Computed values

Within r2SCAN, YO2 [P-1, no. 2] is found to have a highest phonon frequency of 1161 cm-1, a mean phonon frequency of 328 cm-1, a Debye temperature of the mean phonon frequency of 630 K, a widest phonon gap of 535 cm-1, a zero point energy of 61.0 meV/atom and an isochoric specific heat at 298 K of 0.496 J/(g K).
Sr2V2O7 (strontium pyrovanadate) [C2/m, no. 12] was studied in r2SCAN, where its highest phonon frequency equals 965 cm-1, its highest longitudinal phonon frequency at gamma equals 965 cm-1, its mean phonon frequency equals 364 cm-1, its Debye temperature of the mean phonon frequency equals 698 K, its widest phonon gap equals 258 cm-1 and its zero point energy equals 67.7 meV/atom.
SrZrTeO6 [P-31c, no. 163] was studied in r2SCAN, where its highest phonon frequency equals 720 cm-1, its highest longitudinal phonon frequency at gamma equals 720 cm-1, its mean phonon frequency equals 364 cm-1, its Debye temperature of the mean phonon frequency equals 698 K, its widest phonon gap equals 68 cm-1 and its zero point energy equals 67.7 meV/atom.
Ca2GeO4 (calcium orthogermanate) [P2_1/c, no. 14] was studied in r2SCAN, where its highest phonon frequency equals 869 cm-1, its highest longitudinal phonon frequency at gamma equals 869 cm-1, its mean phonon frequency equals 345 cm-1, its Debye temperature of the mean phonon frequency equals 661 K, its widest phonon gap equals 196 cm-1 and its zero point energy equals 64.1 meV/atom.